Simulation summary

r2SCAN+rVV10 predicts that NaTcCl4 in #2 has an average Bader volume per Na atom of 9.5 Å³, an average Bader volume per Tc atom of 15.0 Å³ and an average Bader volume per Cl atom of 28.9 Å³.
r2SCAN gives YZrCu in #63 an average Bader volume per Y atom of 16.9 Å³, an average Bader volume per Zr atom of 27.0 Å³ and an average Bader volume per Cu atom of 21.9 Å³.